Computed values

| Compound | Symmetry | System | Method | Remark | Result |
|---|---|---|---|---|---|
| cubic COSc6Zn2 | Fm-3m | - | DFT-HSE06 | - | heat of formation -1.05 eV/atom |
| FrLuSe2 | R-3m | - | DFT-r2SCAN | - | volume 32.1 Å3/atom |
| Pb2Ge2STe3 | R3m | - | MACE-MPA-0 (machine-learned potential) | - | heat of formation -0.26 eV/atom |
| tetragonal MgPt6Ti | P4/mmm | - | DFT-PBEsol | without LO-TO splitting | highest-frequency Γ mode without LO–TO splitting 296 cm-1 |
| cubic C2GeSnY6 | Fm-3m | - | DFT-HSE06 | - | electronic DOS in a window of about ±0.4 eV centered on the Fermi energy 0.372 states/eV per atom; G_Hill 69.55 GPa; VRH-averaged elastic modulus E 165.1 GPa; Γ-point frequency of the computational cell's topmost phonon branch 504.7 cm-1; alloy formation enthalpy from the Pm-3m parent compounds Y3SnC and Y3GeC 3.627 meV atom⁻¹; Poisson's ratio (Voigt–Reuss–Hill average) 0.187 |
| orthorhombic Ca2InN4P | Pmn21 | - | DFT-HSE06 | - | effective mass of electrons 0.29 m₀ |
| cubic Cl6Cs2NaY | Fm-3m | - | WC | - | calculated energy gap 5.05 eV |
| H4MgCdO4 | P1 | - | r²SCAN+D3(BJ)-ATM | - | heat of formation -1.52 eV/atom |
| half-Heusler RhScTe | - | biaxially strained by +2.25% in the (001) plane, cell otherwise fixed | DFT-r2SCAN | without LO-TO splitting | highest-frequency Γ mode without LO–TO splitting 214 cm-1 |
| orthorhombic BHfNi2Rh3Ti2 | Amm2 | - | MACE-MPA-0 (machine-learned potential) | - | heat of formation -0.69 eV/atom |
| rhombohedral CaMgSe2 | R3m | - | DD-RSH-CAM | - | calculated direct gap E_g,dir 3.644 eV |
| 1T-PtSe2 | P-3m1 | +1.5% uniaxial strain along [11-20], other dimensions held | vdW-DF2 | - | lowest optical phonon frequency at Γ (imaginary shown as negative) 135.5 cm-1 |
| rhombohedral HfPSiZr | R3m | - | DFT-r2SCAN | - | volume 19.2 Å3/atom |
| fcc Ca | Fm-3m | - | DFT-HSE06 | - | electronic DOS in a window of about ±0.2 eV centered on the Fermi energy 0.894 states/eV per atom; Fermi velocity averaged over the Fermi surface 6.089 10⁵ m/s |
| triclinic AtS | P-1 | with the lattice vectors of SeAt | BEEF-vdW | - | calculated energy gap 0.60 eV |
| trigonal In2Mg3Pd4 | P-3m1 | - | DFT-PBEsol | without LO-TO splitting | highest-frequency Γ mode without LO–TO splitting 283 cm-1 |